DFT results

Crystal & Space group & System & Functional & Remark & Result \\
\hline
MgYLuO$_{4}$ & I4mm, No. 107 & - & PBEsol & - & minimum optical phonon frequency ω$_{min}$ at the Γ point (imaginary modes negative) -134.4 cm^-1; ⟨ε$_{∞}$⟩ 4.547 \\
Li2NbAsO6 & R3 & - & PBEsol & - & volume per atom 10.3 Å^3/atom \\
Mo$_{2}$NbGe$_{6}$ & C222, No. 21 & - & PET-OMat-S (machine-learned potential) & without LO-TO splitting & maximum zone-center phonon frequency (no LO-TO splitting) 260 cm^-1 \\
ordered In$_{0.5}$Ga$_{0.5}$P$_{0.5}$Sb$_{0.5}$ & Pmm2, No. 25 & -2.4% biaxial strain in the (100) plane & PBE & - & strain energy E$_{s}$ 11.75 meV per atom; mean in-plane stress (negative in compression) -2.753 GPa \\
HfZrNbN$_{3}$ & P3m1, No. 156 & +3.6% biaxial strain in the (10-10) plane & PBE & - & N(E) within ~0.4 eV of E$_{F}$ 0.407 states/eV per atom; strain energy E$_{s}$ 40.07 meV per atom; mean in-plane stress (negative in compression) 14.93 GPa \\
Ag$_{3}$Ni$_{3}$Sn$_{2}$ & P4mm, No. 99 & - & AM05 & doubtful: it includes the strain energy of another functional's geometry & ΔH$_{f}$ -0.06 eV atom⁻¹ \\
PtRuGeSi & P2$_{1}$, No. 4 & - & PBE & - & density 11.44 g/cm3; nearest-neighbor distance averaged over all atoms 2.534 Å; a-axis lattice constant 4.811 Å; lattice parameter b 4.846 Å; c lattice constant 4.950 Å; conventional-cell β 92.95 degrees \\
Sr$_{2}$ZrOsO$_{6}$ & P4/mmm, No. 123 & - & PBEsol & - & magnetic moment per atom 0.03 μ_B/atom \\
TiMn$_{4}$Al$_{8}$ & I4/mmm, No. 139 & +6.75% shear strain between [110] and [001] & PBE & - & nearest-neighbor distance averaged over all atoms 2.506 Å; shortest Mn nearest-neighbour distance 2.440 Å; maximum first-shell bond length around manganese 2.636 Å \\
Sn$_{3}$Se$_{5}$S & - & 2D form, +3% biaxial strain in its plane & PBE & doubtful & E$_{vac}$ − E$_{VBM}$ 6.33 eV \\
La$_{2}$Si$_{2}$O$_{7}$ & P2$_{1}$/m, No. 11 & - & r2SCAN & - & static dielectric constant κ 10.8 \\
PdSeS & P2$_{1}$/c, No. 14 & +0.5% uniaxial strain along [001] & rVV10 & - & minimum optical phonon frequency ω$_{min}$ at the Γ point (imaginary modes negative) 28.77 cm^-1 \\